First-principles data

Task: estimate the DFT (r2SCAN) result for the (110) surface of AgCu3 (P4/mmm) (9.5 Å film).
Answer: γ_surf 1.3 J/m^2